DFT results

Calculations on MgCdZn₂S₄ (Cm) (+2.4% equibiaxial strain in (001)) with r2SCAN yield a lowest optical phonon at the zone centre (negative if imaginary) of 60.94 cm⁻¹, a mean electronic relative permittivity of 4.998 and a long-wavelength refractive index (mean over directions) of 2.236.
With HSE06, we obtain for Pb₄CdSTe₄ (R3m) a lowest optical phonon at the zone centre (negative if imaginary) of 21.46 cm⁻¹.
With HSE06, we obtain for Ta₂Co₂Ir₃Rh (Fmmm) a lowest optical phonon at the zone centre (negative if imaginary) of 71.37 cm⁻¹.
With LDA, we obtain for Ca₃AlO (Pm-3m) (ε_[110] = +1%, uniaxial) a lowest optical phonon at the zone centre (negative if imaginary) of 144.9 cm⁻¹.